DFT results

## Zr2Ti2C3 (zirconium titanium carbide) (space group R-3m)
HISS results
theoretical band gap: 0.00 eV

## LaScGe2 (lanthanum scandium germanide) (space group Amm2)
AM05 results
formation energy: -0.78 eV per atom

## CsK2Au3Br6 (space group C2/m)
MS-B86bl results
remark: doubtful: it includes the strain energy of another functional's geometry
formation energy: -0.96 eV per atom

## Lu4N2O3 (space group C2/m), on the lattice of La4N2O3
r2SCAN meta-GGA results
theoretical smallest direct gap: 2.012 eV